Calculated properties

## orthorhombic Sc2HfCuAu2Zn3 (Amm2)
r2SCAN meta-GGA results
intraband plasma frequency: 3.76 eV
Fermi velocity vF (rms): 3.80 ×10⁵ m/s
product of electrical resistivity ρ and carrier mean free path λ: 15.4 ×10⁻¹⁶ Ω m²
minimum unscreened plasma frequency: 2.24 eV
plasma frequency along the direction where it is highest: 5.52 eV
ρ0λ along the best axis: 7.83 ×10⁻¹⁶ Ω m²

## Sr3Pd4Bi2 (C2/m)
r²SCAN+rVV10 results
intraband plasma frequency: 2.95 eV
Fermi velocity vF (rms): 6.56 ×10⁵ m/s
product of electrical resistivity ρ and carrier mean free path λ: 38.7 ×10⁻¹⁶ Ω m²
minimum unscreened plasma frequency: 0.40 eV
plasma frequency along the direction where it is highest: 4.45 eV
ρ0λ along the best axis: 18.1 ×10⁻¹⁶ Ω m²

## tetragonal Ti3In2Al (P4/mmm)
r2SCAN meta-GGA results
intraband plasma frequency: 3.26 eV
Fermi velocity vF (rms): 3.68 ×10⁵ m/s
product of electrical resistivity ρ and carrier mean free path λ: 18.2 ×10⁻¹⁶ Ω m²
minimum unscreened plasma frequency: 1.29 eV
plasma frequency along the direction where it is highest: 3.89 eV
ρ0λ along the best axis: 12.9 ×10⁻¹⁶ Ω m²

## cubic YScMgAg (F-43m)
r2SCAN meta-GGA results
intraband plasma frequency: 4.15 eV
Fermi velocity vF (rms): 4.17 ×10⁵ m/s
product of electrical resistivity ρ and carrier mean free path λ: 12.4 ×10⁻¹⁶ Ω m²

## Sc2MgAu4In (R-3m)
r2SCAN meta-GGA results
intraband plasma frequency: 4.60 eV
Fermi velocity vF (rms): 6.04 ×10⁵ m/s
product of electrical resistivity ρ and carrier mean free path λ: 15.3 ×10⁻¹⁶ Ω m²
minimum unscreened plasma frequency: 4.48 eV
plasma frequency along the direction where it is highest: 4.67 eV
ρ0λ along the best axis: 15.0 ×10⁻¹⁶ Ω m²

## BaMgSi (P4/nmm)
r2SCAN meta-GGA results
intraband plasma frequency: 1.20 eV
Fermi velocity vF (rms): 4.30 ×10⁵ m/s
product of electrical resistivity ρ and carrier mean free path λ: 155 ×10⁻¹⁶ Ω m²
minimum unscreened plasma frequency: 0.78 eV
plasma frequency along the direction where it is highest: 1.36 eV
ρ0λ along the best axis: 127 ×10⁻¹⁶ Ω m²

## tetragonal HfRu5Al4 (P4/mmm)
r2SCAN meta-GGA results
intraband plasma frequency: 5.68 eV
Fermi velocity vF (rms): 4.94 ×10⁵ m/s
product of electrical resistivity ρ and carrier mean free path λ: 9.14 ×10⁻¹⁶ Ω m²
minimum unscreened plasma frequency: 4.15 eV
plasma frequency along the direction where it is highest: 6.31 eV
ρ0λ along the best axis: 7.53 ×10⁻¹⁶ Ω m²

## orthorhombic La2Ag3Al5 (Ibam)
r2SCAN meta-GGA results
intraband plasma frequency: 3.67 eV
Fermi velocity vF (rms): 4.78 ×10⁵ m/s
product of electrical resistivity ρ and carrier mean free path λ: 19.2 ×10⁻¹⁶ Ω m²
minimum unscreened plasma frequency: 3.33 eV
plasma frequency along the direction where it is highest: 3.93 eV
ρ0λ along the best axis: 17.8 ×10⁻¹⁶ Ω m²

## Zr3CP (Cmcm)
r2SCAN meta-GGA results
intraband plasma frequency: 3.17 eV
Fermi velocity vF (rms): 4.13 ×10⁵ m/s
product of electrical resistivity ρ and carrier mean free path λ: 20.7 ×10⁻¹⁶ Ω m²
minimum unscreened plasma frequency: 2.66 eV
plasma frequency along the direction where it is highest: 3.99 eV
ρ0λ along the best axis: 14.0 ×10⁻¹⁶ Ω m²

## Ni5Ge3 (Cmmm)
r2SCAN meta-GGA results
intraband plasma frequency: 4.97 eV
Fermi velocity vF (rms): 4.99 ×10⁵ m/s
product of electrical resistivity ρ and carrier mean free path λ: 10.3 ×10⁻¹⁶ Ω m²
minimum unscreened plasma frequency: 4.27 eV
plasma frequency along the direction where it is highest: 5.74 eV
ρ0λ along the best axis: 7.83 ×10⁻¹⁶ Ω m²

## BaMgCu2 (R-3m)
r2SCAN meta-GGA results
intraband plasma frequency: 4.86 eV
Fermi velocity vF (rms): 6.18 ×10⁵ m/s
product of electrical resistivity ρ and carrier mean free path λ: 14.2 ×10⁻¹⁶ Ω m²
minimum unscreened plasma frequency: 3.55 eV
plasma frequency along the direction where it is highest: 5.39 eV
ρ0λ along the best axis: 12.2 ×10⁻¹⁶ Ω m²

## monoclinic Hf4FeNiP2 (Pm)
r2SCAN meta-GGA results
intraband plasma frequency: 2.51 eV
Fermi velocity vF (rms): 2.78 ×10⁵ m/s
product of electrical resistivity ρ and carrier mean free path λ: 23.8 ×10⁻¹⁶ Ω m²
minimum unscreened plasma frequency: 1.53 eV
plasma frequency along the direction where it is highest: 3.41 eV
ρ0λ along the best axis: 13.7 ×10⁻¹⁶ Ω m²

## hexagonal HfPdIn (P-62m)
r2SCAN meta-GGA results
intraband plasma frequency: 2.53 eV
Fermi velocity vF (rms): 3.56 ×10⁵ m/s
product of electrical resistivity ρ and carrier mean free path λ: 29.9 ×10⁻¹⁶ Ω m²
minimum unscreened plasma frequency: 0.84 eV
plasma frequency along the direction where it is highest: 4.21 eV
ρ0λ along the best axis: 11.0 ×10⁻¹⁶ Ω m²

## CrNiB (C2/m)
r2SCAN meta-GGA results
intraband plasma frequency: 2.30 eV
Fermi velocity vF (rms): 2.07 ×10⁵ m/s
product of electrical resistivity ρ and carrier mean free path λ: 20.9 ×10⁻¹⁶ Ω m²
minimum unscreened plasma frequency: 1.48 eV
plasma frequency along the direction where it is highest: 2.66 eV
ρ0λ along the best axis: 15.7 ×10⁻¹⁶ Ω m²

## tetragonal Sc2RuGa (P4/mmm)
r2SCAN meta-GGA results
intraband plasma frequency: 4.66 eV
Fermi velocity vF (rms): 5.71 ×10⁵ m/s
product of electrical resistivity ρ and carrier mean free path λ: 14.0 ×10⁻¹⁶ Ω m²
minimum unscreened plasma frequency: 4.30 eV
plasma frequency along the direction where it is highest: 4.82 eV
ρ0λ along the best axis: 12.8 ×10⁻¹⁶ Ω m²

## cubic MgNi6ZnN2 (Fm-3m)
r2SCAN meta-GGA results
intraband plasma frequency: 3.43 eV
Fermi velocity vF (rms): 3.14 ×10⁵ m/s
product of electrical resistivity ρ and carrier mean free path λ: 14.3 ×10⁻¹⁶ Ω m²

## Sc8Zn (I4/mmm)
r2SCAN meta-GGA results
intraband plasma frequency: 1.60 eV
Fermi velocity vF (rms): 1.44 ×10⁵ m/s
product of electrical resistivity ρ and carrier mean free path λ: 31.5 ×10⁻¹⁶ Ω m²
minimum unscreened plasma frequency: 1.54 eV
plasma frequency along the direction where it is highest: 1.71 eV
ρ0λ along the best axis: 28.0 ×10⁻¹⁶ Ω m²

## orthorhombic Ti6NiRh5 (Immm)
r2SCAN meta-GGA results
intraband plasma frequency: 3.79 eV
Fermi velocity vF (rms): 2.70 ×10⁵ m/s
product of electrical resistivity ρ and carrier mean free path λ: 10.8 ×10⁻¹⁶ Ω m²
minimum unscreened plasma frequency: 3.20 eV
plasma frequency along the direction where it is highest: 4.73 eV
ρ0λ along the best axis: 6.92 ×10⁻¹⁶ Ω m²

## hexagonal Mg14NiSn (P-6m2)
r2SCAN meta-GGA results
intraband plasma frequency: 4.45 eV
Fermi velocity vF (rms): 7.10 ×10⁵ m/s
product of electrical resistivity ρ and carrier mean free path λ: 18.5 ×10⁻¹⁶ Ω m²
minimum unscreened plasma frequency: 4.37 eV
plasma frequency along the direction where it is highest: 4.62 eV
ρ0λ along the best axis: 16.8 ×10⁻¹⁶ Ω m²

## C16H4AgCl4N8 (I41/a)
r²SCAN+rVV10 results
intraband plasma frequency: 0.86 eV
Fermi velocity vF (rms): 1.59 ×10⁵ m/s
product of electrical resistivity ρ and carrier mean free path λ: 114 ×10⁻¹⁶ Ω m²
minimum unscreened plasma frequency: 0.36 eV
plasma frequency along the direction where it is highest: 1.40 eV
ρ0λ along the best axis: 45.1 ×10⁻¹⁶ Ω m²

## trigonal BaCaAu2Sn2 (P-3m1)
r2SCAN meta-GGA results
intraband plasma frequency: 3.54 eV
Fermi velocity vF (rms): 6.32 ×10⁵ m/s
product of electrical resistivity ρ and carrier mean free path λ: 26.3 ×10⁻¹⁶ Ω m²
minimum unscreened plasma frequency: 2.91 eV
plasma frequency along the direction where it is highest: 3.82 eV
ρ0λ along the best axis: 23.8 ×10⁻¹⁶ Ω m²

## orthorhombic LaAgAu (Immm)
r2SCAN meta-GGA results
intraband plasma frequency: 4.51 eV
Fermi velocity vF (rms): 5.11 ×10⁵ m/s
product of electrical resistivity ρ and carrier mean free path λ: 13.5 ×10⁻¹⁶ Ω m²
minimum unscreened plasma frequency: 3.67 eV
plasma frequency along the direction where it is highest: 5.04 eV
ρ0λ along the best axis: 10.9 ×10⁻¹⁶ Ω m²

## SrMg9Ag2 (I41/amd)
r2SCAN meta-GGA results
intraband plasma frequency: 3.75 eV
Fermi velocity vF (rms): 5.15 ×10⁵ m/s
product of electrical resistivity ρ and carrier mean free path λ: 19.6 ×10⁻¹⁶ Ω m²
minimum unscreened plasma frequency: 2.89 eV
plasma frequency along the direction where it is highest: 4.12 eV
ρ0λ along the best axis: 16.8 ×10⁻¹⁶ Ω m²

## trigonal Pt3AgAu2 (P-3m1)
r2SCAN meta-GGA results
intraband plasma frequency: 6.81 eV
Fermi velocity vF (rms): 8.15 ×10⁵ m/s
product of electrical resistivity ρ and carrier mean free path λ: 8.81 ×10⁻¹⁶ Ω m²
minimum unscreened plasma frequency: 5.21 eV
plasma frequency along the direction where it is highest: 7.48 eV
ρ0λ along the best axis: 7.19 ×10⁻¹⁶ Ω m²

## V2Ni6Cu (P42/mnm)
r2SCAN meta-GGA results
intraband plasma frequency: 2.46 eV
Fermi velocity vF (rms): 1.72 ×10⁵ m/s
product of electrical resistivity ρ and carrier mean free path λ: 15.0 ×10⁻¹⁶ Ω m²
minimum unscreened plasma frequency: 2.35 eV
plasma frequency along the direction where it is highest: 2.67 eV
ρ0λ along the best axis: 11.4 ×10⁻¹⁶ Ω m²

## orthorhombic SnTe2 (Pbca)
r²SCAN+rVV10 results
intraband plasma frequency: 1.34 eV
Fermi velocity vF (rms): 3.84 ×10⁵ m/s
product of electrical resistivity ρ and carrier mean free path λ: 119 ×10⁻¹⁶ Ω m²
minimum unscreened plasma frequency: 1.33 eV
plasma frequency along the direction where it is highest: 1.36 eV
ρ0λ along the best axis: 117 ×10⁻¹⁶ Ω m²

## Mg5GaAl2 (Cmcm)
r2SCAN meta-GGA results
intraband plasma frequency: 6.37 eV
Fermi velocity vF (rms): 8.65 ×10⁵ m/s
product of electrical resistivity ρ and carrier mean free path λ: 11.3 ×10⁻¹⁶ Ω m²
minimum unscreened plasma frequency: 5.87 eV
plasma frequency along the direction where it is highest: 6.66 eV
ρ0λ along the best axis: 10.5 ×10⁻¹⁶ Ω m²

## tetragonal Ba2ZnIn4Al3 (P-4m2)
r2SCAN meta-GGA results
intraband plasma frequency: 3.83 eV
Fermi velocity vF (rms): 7.08 ×10⁵ m/s
product of electrical resistivity ρ and carrier mean free path λ: 26.1 ×10⁻¹⁶ Ω m²
minimum unscreened plasma frequency: 2.32 eV
plasma frequency along the direction where it is highest: 4.39 eV
ρ0λ along the best axis: 21.0 ×10⁻¹⁶ Ω m²

## tetragonal Y4ZrP5 (I4/mmm)
r2SCAN meta-GGA results
intraband plasma frequency: 3.23 eV
Fermi velocity vF (rms): 6.81 ×10⁵ m/s
product of electrical resistivity ρ and carrier mean free path λ: 32.9 ×10⁻¹⁶ Ω m²
minimum unscreened plasma frequency: 2.49 eV
plasma frequency along the direction where it is highest: 3.55 eV
ρ0λ along the best axis: 28.2 ×10⁻¹⁶ Ω m²

## orthorhombic Mg5RhIr2 (Pbam)
r2SCAN meta-GGA results
intraband plasma frequency: 3.18 eV
Fermi velocity vF (rms): 5.40 ×10⁵ m/s
product of electrical resistivity ρ and carrier mean free path λ: 28.7 ×10⁻¹⁶ Ω m²
minimum unscreened plasma frequency: 2.39 eV
plasma frequency along the direction where it is highest: 4.02 eV
ρ0λ along the best axis: 19.3 ×10⁻¹⁶ Ω m²

## CaLa4Co2 (P-1)
r2SCAN meta-GGA results
intraband plasma frequency: 1.73 eV
Fermi velocity vF (rms): 2.20 ×10⁵ m/s
product of electrical resistivity ρ and carrier mean free path λ: 39.5 ×10⁻¹⁶ Ω m²
minimum unscreened plasma frequency: 1.28 eV
plasma frequency along the direction where it is highest: 2.03 eV
ρ0λ along the best axis: 31.0 ×10⁻¹⁶ Ω m²

## antiperovskite Fe3SnN (Pm-3m)
r2SCAN meta-GGA results
intraband plasma frequency: 3.52 eV
Fermi velocity vF (rms): 3.17 ×10⁵ m/s
product of electrical resistivity ρ and carrier mean free path λ: 13.5 ×10⁻¹⁶ Ω m²
degree of transport spin polarisation: 7 %